Calculated properties

SrLa5Ga5HfO18 (P3) | r2SCAN | in-plane strain for the best match to the GaN(0001) substrate without symmetry breaking 1.1 % | area of the smallest interface cell matching the GaN(0001) substrate to within 2% 26 Å² | misfit strain for the best simple symmetry-preserving match to GaN(0001) 1.1 % | in-plane strain for the best simple epitaxial match to (0001)-oriented GaN 1.1 %
KTaO3 (Fd-3m) | r2SCAN | in-plane strain for the best match to the GaN(0001) substrate without symmetry breaking 14.9 % | area of the smallest interface cell matching the GaN(0001) substrate to within 2% 140 Å² | misfit strain for the best simple symmetry-preserving match to GaN(0001) 14.9 % | in-plane strain for the best simple epitaxial match to (0001)-oriented GaN 14.9 %